Task: estimate the r2SCAN result for a neutral In-site vacancy (V(In)) in trigonal InAuCuBi (P3m1, no. 156) (36-atom cell).
Answer: average nearest-neighbor outward relaxation at the defect site 0.123 Å and maximum atomic displacement in the host lattice 0.206 Å

Q: What does r2SCAN give for a neutral Si-site vacancy (V(Si)) (site 5 of 5) in monoclinic Si5C (P2/m, no. 10) (48-atom cell)?
A: The average nearest-neighbor outward relaxation at the defect site is -0.543 Å and the maximum atomic displacement in the host lattice is 2.019 Å.

Q: What does r2SCAN give for neutral antisite Zr on the In sublattice (Zr(In)) in tetragonal ScZr9In2 (P4/mmm, no. 123) (24-atom cell)?
A: The average nearest-neighbor outward relaxation at the defect site is -0.003 Å and the maximum atomic displacement in the host lattice is 0.059 Å.

Task: estimate the HSE06 result for a neutral Te-site vacancy (V(Te)) in trigonal RbAg3Te2 (P-3m1, no. 164) (36-atom cell).
Answer: average nearest-neighbor outward relaxation at the defect site 0.151 Å and maximum atomic displacement in the host lattice 0.407 Å

Q: What does PBEsol give for a neutral Fe-site vacancy (V(Fe)) (next to 2 Fe, 2 Mn and 8 Ni) in monoclinic Mn2Fe4PdNi5 (P2/m, no. 10) (24-atom cell)?
A: The average nearest-neighbor outward relaxation at the defect site is -0.032 Å and the maximum atomic displacement in the host lattice is 0.181 Å.

Task: estimate the r2SCAN result for a neutral As-site vacancy (V(As)) (site 5 of 5) in tetragonal InAl3As4 (P-4m2, no. 115) (32-atom cell).
Answer: average nearest-neighbor outward relaxation at the defect site -0.131 Å and maximum atomic displacement in the host lattice 0.906 Å

Task: estimate the r2SCAN result for a neutral As-site vacancy (V(As)) (9-fold site) in monoclinic K3NaCu2As2 (Pm, no. 6) (32-atom cell).
Answer: average nearest-neighbor outward relaxation at the defect site -0.064 Å and maximum atomic displacement in the host lattice 0.440 Å

Q: What does r2SCAN give for neutral antisite La on the Al sublattice (La(Al)) (4-fold site) in tetragonal La2AuZn4Al3 (P-4m2, no. 115) (30-atom cell)?
A: The average nearest-neighbor outward relaxation at the defect site is 0.293 Å and the maximum atomic displacement in the host lattice is 0.295 Å.